Computed values

Q: What does DFT (PBEsol) give for HgS$_{2}$Sb [R$\bar{3}$m, No. 166] (in the AuSbS$_{2}$ lattice)?
A: The density of states within about 0.2 eV of the Fermi level is 0.433 states/eV per atom and the mean Fermi velocity is 7.020 10⁵ m/s.

Task: estimate the HSEsol result for HfS$_{4}$Sn [P$\bar{3}$m1, No. 164] (in the HfSnSe$_{4}$ lattice).
Answer: calculated smallest direct gap 2.511 eV